Simulation summary

Within HSEsol, orthorhombic tetraindium tritelluride (Pnnm) is found to have a net magnetization of 0.00 μB/atom.
Within r²SCAN, triclinic Ga9As8N (P1) is found to have a net magnetization of 0.00 μB/atom.